Al₂BaAs₂ in P2₁/c, #14, Al–Ba antisite pair, charge: 0 by r2SCAN+rVV10 (remark: ends as another defect, in which an exchanged atom lies far from the site that it was given) → antisite pair formation energy (nearby sites) 2.99 eV
α-As2Te3 in C2/m, As and Te on each other's sites, charge: 0 by r2SCAN+rVV10 → antisite pair formation energy (nearby sites) 0.59 eV
L12 Pt₃Cr, Cr–Pt antisite pair, charge: 0 by r2SCAN → antisite pair formation energy (nearby sites) 0.58 eV
Bi₃Ni in Pnma, #62, Bi–Ni antisite pair, charge: 0 by r2SCAN+rVV10 → antisite pair formation energy (nearby sites) 3.23 eV
GaFe₆Si in P4/mmm, #123, Ga–Si antisite pair, charge: 0 by r2SCAN → antisite pair formation energy (nearby sites) 0.05 eV
Al₄CuNi₁₅ in P4/mmm, #123, Cu–Ni antisite pair, charge: 0 by r2SCAN → antisite pair formation energy (nearby sites) -0.09 eV
NbLi₂F₆ in P-31m, #162, Li–Nb antisite pair, charge: 0 by r2SCAN → antisite pair formation energy (nearby sites) 3.83 eV
Ag₃AsS₄ in Pmn2₁, #31, Ag–As antisite pair, charge: 0 by r2SCAN → antisite pair formation energy (nearby sites) 2.63 eV
PdCrO2 in R-3m, Cr and Pd on each other's sites, charge: 0 by r2SCAN+U → antisite pair formation energy (nearby sites) 3.73 eV
Ag₅YBa₂S₆ in C2/m, #12, Ag–Ba antisite pair, charge: 0 by r2SCAN (remark: ends as another defect, in which an exchanged atom lies far from the site that it was given) → antisite pair formation energy (nearby sites) 1.55 eV
ZnNiPr in P-62m, #189, Ni–Zn antisite pair, charge: 0 by r2SCAN → antisite pair formation energy (nearby sites) 0.65 eV
diaspore (AlO(OH)) in Pnma, H and O on each other's sites, charge: 0 by r2SCAN (remark: ends as another defect, in which an exchanged atom lies far from the site that it was given) → antisite pair formation energy (nearby sites) 7.47 eV
PdScGe in P-62m, #189, Ge–Pd antisite pair, charge: 0 by r2SCAN → antisite pair formation energy (nearby sites) 1.48 eV
perovskite SrIrO3 in Pnma, Ir and Sr on each other's sites, charge: 0 by r2SCAN → antisite pair formation energy (nearby sites) 3.48 eV
Bi₂Ca₄Te in I-42d, #122, Bi–Te antisite pair, charge: 0 by r2SCAN+rVV10 → antisite pair formation energy (nearby sites) 0.10 eV
Zn₆La₂Ge₃ in P-62m, #189, Ge–Zn antisite pair, charge: 0 by r2SCAN → antisite pair formation energy (nearby sites) 0.95 eV